Formula	Symmetry	System	Functional	Remark	⁹¹Zr anisotropic hyperfine coupling constant b (A∥ = a + 2b) [MHz]
monoclinic ZrO₂	P2₁/c	(V_O–La_Zr) defect complex, charge 0, spin 1/2, on the O site with 3 Zr at a mean 2.09 Å, about C1 symmetry, nucleus: Zr with 7 O at 2.04 to 2.29 Å, 3.46 Å from the atom with the most spin	PBEsol on HSE06 geometries	hardly checked against measurements for such a metal; the orbital term is left out, and may be large; the isotropic part lacks core polarization	-0.73
HfZrO₄	Pc	(W_Hf–Si_Hf) defect complex, polar orthorhombic phase, Hf and Zr in alternate (001) planes, charge 0, spin 1, about C1 symmetry, nucleus: Zr with 7 O at 2.11 to 2.30 Å, 3.36 Å from the atom with the most spin	HSE06	hardly checked against measurements for such a metal; the isotropic part lacks core polarization	-0.50